Formula & Case & Functional & Result \\
\hline
P42/nmc ZrO₂ containing 3.12 cation% Al, 3.12 cation% Gd and compensating vacancies on 1.56% of O sites & zero external stress, random alloy modelled by one Zr₃₀AlGdO₆₃ SQS & r²SCAN+rVV10 & density 6.068 g/cm³; effective polar phonon frequency 223 cm-1 \\
monoclinic Hf₀.₇₅Zr₀.₂₅O₂ (P21/c) with uncompensated O vacancies on 6.25% of O sites & zero external stress, random alloy modelled by one Hf₂₄Zr₈O₆₀ SQS & r²SCAN+rVV10 & density 9.090 g/cm³; effective polar phonon frequency 354 cm-1 \\
w-GaN with Mg at 18.8% of the metal sites and charge-balancing vacancies at 6.25% of the N sites & zero external stress, random alloy modelled by one Ga₃₉Mg₉N₄₅ SQS & r²SCAN+rVV10 & density 5.223 g/cm³; effective polar phonon frequency (perpendicular to c) 538 cm-1; effective polar phonon frequency (along c) 514 cm-1 \\
Hf₀.₅Zr₀.₅O₂:Ca (Pca2₁, 3.12% cation-site substitution, 1.56% of O sites vacant for charge balance) & (111) film, -2% biaxial strain, one Zr₁₆Hf₁₅CaO₆₃ SQS & r²SCAN+rVV10 & density 8.167 g/cm³; effective polar phonon frequency 314 cm-1 \\